Computed values

| formula | symmetry | case | method | remark | result |
|---|---|---|---|---|---|
| ordered Ga0.8Al0.2Sb | Cm | biaxially strained by +1.6% in the (11-20) plane | LDA | - | energy relative to the unstrained cell 5.298 meV/atom; mean in-plane stress, positive in tension 1.842 GPa |
| PbHg3SSe3 | P3m1 | -4.5% biaxial strain in the (0001) plane, other dimensions held | r2SCAN | - | energy relative to the unstrained cell 42.09 meV/atom; mean in-plane stress, positive in tension -5.185 GPa |
| PtIn2GeO6 | R3 | +1.2% strain applied along the [0001] axis | vdW-DF2 | - | energy relative to the unstrained cell 0.374 meV/atom; uniaxial stress, positive in tension 0.874 GPa |
| FeCo2Ni | I-4m2 | biaxially strained by +1.6% in the (001) plane | SevenNet-0 (machine-learned potential) | - | energy relative to the unstrained cell 2.219 meV/atom; mean in-plane stress, positive in tension 1.994 GPa |
| SnClI | Pnma | +0.5% strain applied along the [010] axis | r2SCAN+rVV10 | - | energy relative to the unstrained cell 0.041 meV/atom; uniaxial stress, positive in tension 0.111 GPa |
| SnGe4Se5 | C2/m | -0.5% uniaxial strain along [100] | PBEsol | - | energy relative to the unstrained cell 0.148 meV/atom; uniaxial stress, positive in tension -0.375 GPa |
| alpha-PbO2-type GeO2 | Pbcn | biaxially strained by -1% in the (010) plane | LDA | - | energy relative to the unstrained cell 2.607 meV/atom; mean in-plane stress, positive in tension -4.569 GPa |
| TaNb2Ni2Al7 | Cm | biaxially strained by +1% in the (100) plane | MACE-MPA-0 (machine-learned potential) | - | energy relative to the unstrained cell 2.818 meV/atom; mean in-plane stress, positive in tension 2.929 GPa |
| Cu6GaSb | Pmm2 | +2.25% shear strain between [001] and [100] | PET-OMat-S (machine-learned potential) | - | energy relative to the unstrained cell 1.075 meV/atom; shear stress 1.109 GPa |
| Ag | Fm-3m | +1.5% biaxial strain in the (111) plane | EAM (force field) | - | energy relative to the unstrained cell 4.376 meV/atom; mean in-plane stress, positive in tension 2.620 GPa |
| ZrTaNb | P3m1 | biaxially strained by -3.6% in the (0001) plane | SevenNet-0 (machine-learned potential) | - | energy relative to the unstrained cell 26.87 meV/atom; mean in-plane stress, positive in tension -7.100 GPa |
| Ta2WCo9 | R3m | +1.5% biaxial strain in (10-10), no Poisson relaxation | MACE-MPA-0 (machine-learned potential) | - | energy relative to the unstrained cell 9.033 meV/atom; mean in-plane stress, positive in tension 7.737 GPa |
| MgHg5Te6 | P3m1 | +1.5% uniaxial strain along [11-20], other dimensions held | r2SCAN | - | energy relative to the unstrained cell 1.330 meV/atom; uniaxial stress, positive in tension 0.828 GPa |
| Hf2Ge | I4/mcm | +1.5% strain applied along the [001] axis | r2SCAN | - | energy relative to the unstrained cell 3.158 meV/atom; uniaxial stress, positive in tension 3.469 GPa |
| Ta6WMo | I4/mmm | +0.5% biaxial strain in the (110) plane | PET-OMAD-S (machine-learned potential) | - | energy relative to the unstrained cell 0.536 meV/atom; mean in-plane stress, positive in tension 1.025 GPa |
| MoO3 | Cmcm | +1.6% biaxial strain in (100), no Poisson relaxation | LDA | - | energy relative to the unstrained cell 4.068 meV/atom; mean in-plane stress, positive in tension 3.377 GPa |
| TiTaCo2Al4 | Pmm2 | +1.5% biaxial strain in the (010) plane | PET-OMat-S (machine-learned potential) | - | energy relative to the unstrained cell 4.422 meV/atom; mean in-plane stress, positive in tension 3.139 GPa |
| Ge2SiN4 | I-42d | -1% strain applied along the [001] axis | PET-OMAD-S (machine-learned potential) | - | energy relative to the unstrained cell 0.647 meV/atom; uniaxial stress, positive in tension -1.903 GPa |
| Dy2CuGa | P4/mmm | -2.25% [001] uniaxial strain, lateral dimensions fixed | SevenNet-l3i5 (machine-learned potential) | not the ground state | energy relative to the unstrained cell 3.361 meV/atom; uniaxial stress, positive in tension -2.252 GPa |
| Ta2MnCuPt12 | I4/mmm | biaxially strained by -0.5% in the (001) plane | PET-OMat-S (machine-learned potential) | - | energy relative to the unstrained cell 0.655 meV/atom; mean in-plane stress, positive in tension -1.377 GPa |
| ZnSnP14 | Pnma | +1.5% strain applied along the [010] axis | WC | - | energy relative to the unstrained cell 2.037 meV/atom; uniaxial stress, positive in tension 2.206 GPa |
| tetragonal BaTiO3 | P4mm | -1.2% uniaxial strain along [110] | CHGNet 0.3.0 (machine-learned potential) | - | energy relative to the unstrained cell 1.322 meV/atom; uniaxial stress, positive in tension -2.524 GPa |
| CaFe2Si2 | I4/mmm | -3% [001] uniaxial strain, lateral dimensions fixed | SOGGA11 | doubtful | energy relative to the unstrained cell 4.252 meV/atom; uniaxial stress, positive in tension -2.627 GPa |
| ramsdellite TiO2 | - | +3% strain applied along the [010] axis | PET-OMAD-S (machine-learned potential) | - | energy relative to the unstrained cell 9.635 meV/atom; uniaxial stress, positive in tension 8.977 GPa |
| TaMo7 | P4/mmm | -1.6% strain applied along the [110] axis | EAM (force field) | - | energy relative to the unstrained cell 4.263 meV/atom; uniaxial stress, positive in tension -5.374 GPa |
| Al7P6Sb | Cm | +0.75% strain applied along the [010] axis | GFN1-xTB (tight binding) | - | energy relative to the unstrained cell 0.367 meV/atom; uniaxial stress, positive in tension 0.718 GPa |
| 3R-CuAlO2 | - | +1% strain applied along the [0001] axis | LDA | - | energy relative to the unstrained cell 1.690 meV/atom; uniaxial stress, positive in tension 5.729 GPa |
| BaMgAg2V2O8 | P-3 | +1.6% strain applied along the [0001] axis | r2SCAN | - | energy relative to the unstrained cell 0.842 meV/atom; uniaxial stress, positive in tension 1.460 GPa |
| Sn2Te3 | R-3m | biaxially strained by +2.4% in the (0001) plane | rev-vdW-DF2 | doubtful | energy relative to the unstrained cell 3.277 meV/atom |
| Co2PtNi | P4/mmm | biaxially strained by -0.8% in the (001) plane | EAM (force field) | - | energy relative to the unstrained cell 0.729 meV/atom; mean in-plane stress, positive in tension -1.277 GPa |
| higher manganese silicide Mn4Si7 | - | +1.6% strain applied along the [001] axis | r2SCAN | - | energy relative to the unstrained cell 3.335 meV/atom; uniaxial stress, positive in tension 5.698 GPa |
| TaTi3C2Ge2 | Pmm2 | -1.6% strain applied along the [001] axis | PBEsol | - | energy relative to the unstrained cell 2.833 meV/atom; uniaxial stress, positive in tension -3.890 GPa |